| Compound | Space group | Case | Theory | Distance from Cd to C (the 4 nearest C) [Å] | Stretching force constant between Cd and C (the 4 nearest C) [eV/Å²] |
|---|---|---|---|---|---|
| 4H-SiC | P63mc | Cd substitutional on Si, 4H structure, defect on Si_h with net charge +1 and 3 unpaired electrons | r²SCAN | 2.18 | 6.4 |